Computed values

formula & case & method & result \\
\hline
second intermediate in the aqueous cleavage of the Si-F bond of Si(OH)2F-F by acid hydrolysis with H3O⁺ & 3 further explicit waters, etchant at 1 mol/L, associative path; at this point: adduct & ωB97M-V/SMD//B3LYP-D4 & Si(central)–F(leaving) Wiberg index 0.50; IAO-derived charge of the silicon center 1.98 e; intrinsic atomic orbital (IAO) charge of the departing fluorine -0.65 e \\
second transition state in the aqueous cleavage of the Si-F bond of SiF3-F by HO2⁻ (keeping its O-O bond) & 3 further explicit waters, etchant at 1 mol/L, associative path; at this point: Si-O forms & ωB97M-V/SMD//B3LYP-D4 & Si(central)–F(leaving) Wiberg index 0.53; IAO-derived charge of the silicon center 2.03 e; intrinsic atomic orbital (IAO) charge of the departing fluorine -0.63 e; bond order (Wiberg) of the nascent Si–O bond 0.06 \\
second transition state in the aqueous cleavage of the Si-F bond of Si(OH)3-F by H3PO4 & 3 further explicit waters, etchant at 1 mol/L, associative path; at this point: Si-F breaks and H transfer & ωB97M-V/SMD//B3LYP-D4 & Si(central)–F(leaving) Wiberg index 0.23; IAO-derived charge of the silicon center 1.93 e; intrinsic atomic orbital (IAO) charge of the departing fluorine -0.62 e \\
the first transition state in the aqueous cleavage of the Si-F bond of Si(OSiH3)3-F (a cluster model of fluorinated SiO2) by acid hydrolysis with H3O⁺ & 3 further explicit waters, etchant at 1 mol/L, associative path; at this point: Si-O forms & ωB97M-V/SMD//B3LYP-D4 & Si(central)–F(leaving) Wiberg index 0.56; IAO-derived charge of the silicon center 1.95 e; intrinsic atomic orbital (IAO) charge of the departing fluorine -0.60 e; bond order (Wiberg) of the nascent Si–O bond 0.19 \\